Calculated properties

NiNbGe (Pnma) by r2SCAN meta-GGA => compliances at 0 K (S11) 4.63 1/TPa, compliances at 0 K (S22) 7.16 1/TPa, compliances at 0 K (S33) 5.29 1/TPa, compliances at 0 K (S12) -2.63 1/TPa, compliances at 0 K (S13) -0.15 1/TPa, compliances at 0 K (S23) -3.25 1/TPa
Sn2Ag2Ba (I4/mmm) by r2SCAN meta-GGA => compliances at 0 K (S11 + S12) 12.9 1/TPa, compliances at 0 K (S13) -6.23 1/TPa, compliances at 0 K (S33) 18.0 1/TPa
TaLiO2 (P63/mmc) by r2SCAN meta-GGA => compliances at 0 K (S11 + S12) 1.70 1/TPa, compliances at 0 K (S13) -0.27 1/TPa, compliances at 0 K (S33) 3.97 1/TPa
NiMgGe (Pnma) by r2SCAN meta-GGA => compliances at 0 K (S11) 7.21 1/TPa, compliances at 0 K (S22) 6.08 1/TPa, compliances at 0 K (S33) 8.11 1/TPa, compliances at 0 K (S12) -0.13 1/TPa, compliances at 0 K (S13) -2.88 1/TPa, compliances at 0 K (S23) -2.83 1/TPa
Pd5Ba (P6/mmm) by r2SCAN meta-GGA => compliances at 0 K (S11 + S12) 7.10 1/TPa, compliances at 0 K (S13) -3.27 1/TPa, compliances at 0 K (S33) 8.18 1/TPa
ordered Hf0.5Ti0.5N (P4/mmm) by r2SCAN meta-GGA => compliances at 0 K (S11 + S12) 1.54 1/TPa, compliances at 0 K (S13) -0.32 1/TPa, compliances at 0 K (S33) 1.84 1/TPa
tetragonal Nb4N3 by r2SCAN meta-GGA => compliances at 0 K (S11 + S12) 1.53 1/TPa, compliances at 0 K (S13) -0.38 1/TPa, compliances at 0 K (S33) 1.90 1/TPa
hexagonal diamond Si (P63/mmc) by r2SCAN meta-GGA => compliances at 0 K (S11 + S12) 4.22 1/TPa, compliances at 0 K (S13) -0.66 1/TPa, compliances at 0 K (S33) 4.69 1/TPa